Simulation summary

NaTi$_{2}$V$_{3}$O$_{12}$ (space group R-3c) by DFT (r2SCAN) → enthalpy of formation -2.79 eV/atom
Y$_{4}$Rh (space group I4/m) by DFT (r2SCAN) → enthalpy of formation -0.35 eV/atom